Calculations on solid Cr(C6H6FN)(CO)3 (C6H6FN has SMILES Nc1ccc(F)cc1) (molecular crystal, space group Pnma, 4 formula units per primitive cell) with r2SCAN-D4//rev-vdW-DF2 (remark: the same calculation in rev-vdW-DF2 missed its lab check on differences between like compounds) yield a static sublimation energy without vibrational contributions of 127.3 kJ/mol, a molar sublimation enthalpy Δ_subH_m(298 K) of 120.7 kJ/mol and a D4 dispersion contribution to the static sublimation energy of 53.6 kJ/mol. With PBE0-D4//rev-vdW-DF2, we obtain for solid Hf(C17H29)(C7H7) (C17H29 has SMILES CC(C)(C)c1cc(C(C)(C)C)[c-](C(C)(C)C)c1, C7H7 has SMILES C1=CC=C[CH-]C=C1) (molecular crystal, space group P21/c, 4 formula units per primitive cell, hypothetical packing copied from the Zr analogue) (remark: the same calculation in rev-vdW-DF2 missed its lab check on differences between like compounds) a static sublimation energy without vibrational contributions of 104.7 kJ/mol, a ΔH_sub(298 K) estimated as ΔE_static − 2RT of 99.7 kJ/mol and a D4 dispersion contribution to the static sublimation energy of 128.1 kJ/mol. Calculations on solid Rh(C10H16)(C5Me5) (C10H16 has SMILES CC1=C(C)C(C)C(C)=C1C) (molecular crystal, space group Pbca, 8 formula units per primitive cell) with PBE0-D4//rev-vdW-DF2 (remark: the same calculation in rev-vdW-DF2 missed its lab check on differences between like compounds) yield a static sublimation energy without vibrational contributions of 92.0 kJ/mol, a ΔH_sub(298 K) estimated as ΔE_static − 2RT of 87.0 kJ/mol and a D4 dispersion contribution to the static sublimation energy of 107.2 kJ/mol. Calculations on solid Sr(hmds)2(tmeda) (molecular crystal, space group C2/c, 2 formula units per primitive cell) with rev-vdW-DF2 (remark: this method missed its lab check on differences between like compounds; this functional's sublimation energies depend on the pseudopotentials) yield a static sublimation energy without vibrational contributions of 162.0 kJ/mol, a ΔH_sub(298 K) estimated as ΔE_static − 2RT of 157.0 kJ/mol, a static sublimation energy without molecular relaxation of 169.9 kJ/mol and a single-molecule energy change on optimisation in vacuo from the solid-state geometry of -7.9 kJ/mol. Calculations on solid Y(C11H21Si2)3 (C11H21Si2 has SMILES C[Si](C)(C)c1cc[c-]([Si](C)(C)C)c1) (molecular crystal, space group P21/c, 4 formula units per primitive cell) with r2SCAN+rVV10//rev-vdW-DF2 (remark: the same calculation in rev-vdW-DF2 missed its lab check on differences between like compounds) yield a static sublimation energy without vibrational contributions of 178.0 kJ/mol and a ΔH_sub(298 K) estimated as ΔE_static − 2RT of 173.1 kJ/mol. Calculations on solid Pt(cod)(Me)Br (molecular crystal, space group P212121, 4 formula units per primitive cell) with rev-vdW-DF2 (remark: this method missed its lab check on differences between like compounds; this functional's sublimation energies depend on the pseudopotentials) yield a static sublimation energy without vibrational contributions of 113.1 kJ/mol, a molar sublimation enthalpy Δ_subH_m(298 K) of 109.6 kJ/mol, a static sublimation energy without molecular relaxation of 116.8 kJ/mol and a single-molecule energy change on optimisation in vacuo from the solid-state geometry of -3.7 kJ/mol. With r2SCAN-D4//rev-vdW-DF2, we obtain for solid Y(C12H22NO2)3 (C12H22NO2 has SMILES CCC(C=C([O-])C(C)(C)C)=NCCOC) (molecular crystal, space group P21/c, 4 formula units per primitive cell, hypothetical packing copied from the Er analogue) (remark: the same calculation in rev-vdW-DF2 missed its lab check on differences between like compounds) a static sublimation energy without vibrational contributions of 167.3 kJ/mol, a ΔH_sub(298 K) estimated as ΔE_static − 2RT of 162.4 kJ/mol and a D4 dispersion contribution to the static sublimation energy of 122.7 kJ/mol. With PBE0-D4//rev-vdW-DF2, we obtain for the solid-to-gas transition 2 HgI2 → Hg2I4 (layered structure, space group P42/nmc, 8 formula units per primitive cell) (remark: the same calculation in rev-vdW-DF2 missed its lab check on differences between like compounds) a static sublimation energy without vibrational contributions of 170.9 kJ/mol and a molar sublimation enthalpy Δ_subH_m(298 K) of 165.8 kJ/mol. Calculations on solid Zr(hmds)2(NMe2)Cl (molecular crystal, space group P21/c, 8 formula units per primitive cell) with r2SCAN-D4//rev-vdW-DF2 (remark: the same calculation in rev-vdW-DF2 missed its lab check on differences between like compounds) yield a static sublimation energy without vibrational contributions of 114.8 kJ/mol, a ΔH_sub(298 K) estimated as ΔE_static − 2RT of 109.9 kJ/mol and a D4 dispersion contribution to the static sublimation energy of 83.9 kJ/mol. With r2SCAN-D4//rev-vdW-DF2, we obtain for the sublimation Al2(C9H14N2)2(Me)2(s) → Al2(C9H14N2)2(Me)2(g) (C9H14N2 has SMILES CC(C)(C)[N-]Cc1ccc[n-]1) (molecular crystal, space group P21/c, 4 formula units per primitive cell) (remark: the same calculation in rev-vdW-DF2 missed its lab check on differences between like compounds) a static sublimation energy without vibrational contributions of 129.4 kJ/mol, a ΔH_sub(298 K) estimated as ΔE_static − 2RT of 124.5 kJ/mol and a D4 dispersion contribution to the static sublimation energy of 86.7 kJ/mol. Calculations on solid Al(C4H11N)(StBu)3 (C4H11N has SMILES CCN(C)C) (molecular crystal, space group Pbca, 8 formula units per primitive cell) with r2SCAN-D4//rev-vdW-DF2 (remark: the same calculation in rev-vdW-DF2 missed its lab check on differences between like compounds) yield a static sublimation energy without vibrational contributions of 125.1 kJ/mol, a ΔH_sub(298 K) estimated as ΔE_static − 2RT of 120.2 kJ/mol and a D4 dispersion contribution to the static sublimation energy of 84.4 kJ/mol. Calculations on solid Fe(C16H23Si)2 (C16H23Si has SMILES CC(C)(C)c1c[c-]([Si](C)(C)C)c2ccccc12) (molecular crystal, space group P21/c, 4 formula units per primitive cell, an ordered model of a disordered crystal) with r2SCAN-D4//rev-vdW-DF2 (remark: the same calculation in rev-vdW-DF2 missed its lab check on differences between like compounds) yield a static sublimation energy without vibrational contributions of 137.3 kJ/mol, a ΔH_sub(298 K) estimated as ΔE_static − 2RT of 132.4 kJ/mol and a D4 dispersion contribution to the static sublimation energy of 103.9 kJ/mol. Calculations on the sublimation 1/2 Yb2(dme)2(C3HF6O)6(s) → YbC13F18H13O5(g) (C3HF6O has SMILES [O-]C(C(F)(F)F)C(F)(F)F) (molecular crystal, space group P21/c, 2 formula units per primitive cell, an ordered model of a disordered crystal) with r2SCAN-D4//rev-vdW-DF2 (remark: the same calculation in rev-vdW-DF2 missed its lab check on differences between like compounds) yield a static sublimation energy without vibrational contributions of 181.1 kJ/mol and a ΔH_sub(298 K) estimated as ΔE_static − 2RT of 176.1 kJ/mol. With rev-vdW-DF2, we obtain for solid In(C4H10NO)(tBu)2 (C4H10NO has SMILES CNCCC[O-]) (molecular crystal, space group Pbcn, 8 formula units per primitive cell, hypothetical packing copied from the Ga analogue) (remark: this method missed its lab check on differences between like compounds; this functional's sublimation energies depend on the pseudopotentials) a static sublimation energy without vibrational contributions of 126.3 kJ/mol, a ΔH_sub(298 K) estimated as ΔE_static − 2RT of 121.3 kJ/mol, a static sublimation energy without molecular relaxation of 141.0 kJ/mol and a single-molecule energy change on optimisation in vacuo from the solid-state geometry of -14.7 kJ/mol. With r2SCAN+rVV10//rev-vdW-DF2, we obtain for solid Y(C12H19N2)3 (C12H19N2 has SMILES CC(C)N=C(C#CC1CC1)[N-]C(C)C) (molecular crystal, space group P-1, 2 formula units per primitive cell, hypothetical packing copied from the Ho analogue, an ordered model of a disordered crystal) (remark: the same calculation in rev-vdW-DF2 missed its lab check on differences between like compounds) a static sublimation energy without vibrational contributions of 208.3 kJ/mol and a ΔH_sub(298 K) estimated as ΔE_static − 2RT of 203.3 kJ/mol. Calculations on solid Li4Rb4(OtBu)8 (molecular crystal, space group P21, 2 formula units per primitive cell) with rev-vdW-DF2 (remark: this method missed its lab check on differences between like compounds; this functional's sublimation energies depend on the pseudopotentials) yield a static sublimation energy without vibrational contributions of 170.8 kJ/mol, a ΔH_sub(298 K) estimated as ΔE_static − 2RT of 165.9 kJ/mol, a static sublimation energy without molecular relaxation of 181.5 kJ/mol and a single-molecule energy change on optimisation in vacuo from the solid-state geometry of -10.7 kJ/mol.